Calculated properties

According to rev-vdW-DF2, the band of the Hf-N stretch of N bonded to two C and Hf (mixed with the rock of CH3 bonded to C; the highest in wavenumber of 3 such; one mode per cell) at the reacting site after the step O-H* + Hf(NEtMe)4 → O-Hf(NEtMe)3* + HNEtMe on (101)-oriented alpha-cristobalite SiO<sub>2</sub> with 4.9 Q3 Si-OH surface sites per nm² (1.6 nm² surface cell) (remark: not checked against measurements; the product may have lower forms) has an infrared intensity (per cell, field normal to the surface) of 1.7 km/mol.
According to r2SCAN+rVV10, the band of the rock of SiH3 bonded to Ge (2 modes per cell) at the reacting site after the step SiH4(g) → SiH3* + H* (at the two atoms of one dimer (bare Si and bare Ge)) on otherwise hydrogen-saturated 2×1 silicon (001) surface (2.4 nm² surface cell) (remark: not checked against measurements; the product may have lower forms) has an infrared intensity (per cell, field normal to the surface) of 1.1 km/mol.
At the rev-vdW-DF2 level, the band of the O-H stretch of hydrogen-bonded OH bonded to In and Zn (one mode per cell) at the reacting site after the step O-H* + O-AlMe2* → (O)2AlMe* + CH4 (earlier: AlMe3 monomer binds at O-H and loses Me as CH4) on a-InGaZnO<sub>4</sub> surface at a coverage of 6.9 OH/nm² (1.2 nm² surface cell) (remark: not checked against measurements; one small patch, and a learned potential made the glass; the product may have lower forms) shows an infrared intensity (per cell, field normal to the surface) of 6.1 km/mol.
At the r2SCAN+rVV10 level, the band of the O-H stretch of OH bonded to Hf (one mode per cell) at the reacting site after the step O-H* + O-Hf(OH)3* → (O)2Hf(OH)2* + H2O (earlier: HfCl4 binds at O-H and loses Cl as HCl, then H2O replaces the grafted group's Cl with OH, releasing HCl (three times)) on hydroxylated monoclinic HfO2(-111), with 2.3 terminal OH and 2.3 bridging OH per nm² (1.3 nm² cell) (remark: not checked against measurements; the product may have lower forms) shows an infrared intensity (per cell, field normal to the surface) of 90 km/mol.
At the r2SCAN+rVV10 level, the band of the Ru-C stretch of C bonded to O and Ru (one mode per cell) at the reacting site before the step W(CO)5* → W(CO)4* + CO* (earlier: W(CO)6 dissociates at its bond to CO) on pristine Ru(0001) slab (1.0 nm² surface cell) (remark: not checked against measurements) shows an infrared intensity (per cell, field normal to the surface) of 0.3 km/mol.